- Pb3HgTe4 (R-3m): GFN1-xTB (tight binding) (remark: without LO-TO splitting) highest zone-center phonon frequency 174 cm⁻¹
- Cd<sub>5</sub>SeTe<sub>4</sub> (C2/m, monoclinic): PET-OMat-S (machine-learned potential) formation energy -0.3 eV per atom